Na2Mn2As2O7(AsO4) (P1), element: Na | r2SCAN+U | avg. E_bind of interstitial Na 3.04 eV atom⁻¹ | average Na intercalation voltage 3.04 V | relative volume change on filling with sodium 8.6 % | sodium atoms accommodated per host formula unit 1 | E_hull of the Na-filled phase (that phase excluded from the hull) 19 meV per atom